Calculated properties

| compound | space group | theory | result |
|---|---|---|---|
| monoclinic Y4Ga2Ge5 | P2/m | r²SCAN | ħω_p (intraband, unscreened) 3.87 eV; smallest eigenvalue of the unscreened plasma frequency tensor 3.20 eV; lowest plasmon energy 14.96 eV; −ε′/ε″ (633 nm) 0.06; solar absorptance of an opaque sample 44 %; VLT (10 nm film) 21 % |
| MoFeCo6 | P4/mmm | r²SCAN | ħω_p (intraband, unscreened) 4.04 eV; −ε′/ε″ (633 nm) 0.24; solar absorptance of an opaque sample 32 %; VLT (10 nm film) 11 %; hyperbolic spectral bandwidth Δ(ħω) 0.00 eV; average interband ε₂ between 800 and 2500 nm 59 |